Computed values

crystal & symmetry & functional & result \\
\hline
MnPd$_{7}$Te$_{2}$ & I4/mmm & r2SCAN meta-GGA & average atomic basin volume of manganese from Bader analysis 11.1 Å³; average atomic basin volume of palladium from Bader analysis 17.7 Å³; average atomic basin volume of tellurium from Bader analysis 21.6 Å³ \\
Sr$_{2}$MgN$_{2}$ & Ibam & r2SCAN meta-GGA & volume 17.1 Å3/atom \\